Calculated properties

Task: estimate the r2SCAN result for 2H-AgNiO2 (P63/mmc, no. 194).
Answer: calculated Eg (insulating spin channel) 1.60 eV

Task: estimate the r²SCAN+U result for BiMoO4 (Cmcm, no. 63).
Answer: calculated Eg (insulating spin channel) 2.45 eV